DFT results

methylated amorphous SiO2 as a model for SiOCH, with 2.8 Si–CH3 nm⁻² and 1.4 OH nm⁻², tris(dimethylamino)silane adsorbed, 1.45 nm² supercell, gas pressure 10 Pa
functional: transition-state theory on r2SCAN+rVV10
remark: not checked against measurements; one patch of a glass that a learned potential made; the slab may have a lower form
log10(θ) at adsorption-desorption equilibrium for the intact molecule, 250 °C, reactions ignored: -6.8

low-density amorphous structure of InGaZnO4 at 4.75 grams per cubic centimetre, O atom (bonded to 2 In, 1 Ga and 1 Zn at 1.85 to 2.48 Å), sample 6, generated by quenching, no defect introduced
functional: r2SCAN with semicore states
remark: such values missed their lab check; a learned potential made the glass
oxygen-17 quadrupolar coupling C_Q: 3.02 MHz